{"formula": "amorphous InGaZnO4 of low density (5.53 g/cm³)", "case": "In atom (bonded to 6 O; 3.09 Å from the defect) at interstitial H (charge -1; as H on metal; nearest metals In at 2.0 Å, In at 2.0 Å, Zn at 2.4 Å, Zn at 2.9 Å and In at 3.1 Å)", "xc": "LAK on r²SCAN geometries", "remark": "such values missed their lab check, which had only other elements; a learned potential made the glass; usually not the lowest form at this charge", "¹¹⁵In nuclear quadrupole coupling constant (C_Q) [MHz]": -311}